{"formula": "α-cristobalite SiO2(101) surface with a single-silanol density of 4.9 nm⁻²", "case": "reaction O-InMe2* + H2O + H2O → O-InMe(OH)* + CH4 + H2O (co-reactant's ligand exchange; following O-H* + InMe3 → O-InMe2* + CH4; the grafted In is bonded to one O and one OH of the surface), surface cell area 1.63 nm²", "xc": "r2SCAN+rVV10", "ν_i(TS), lower bound [cm⁻¹]": 1046}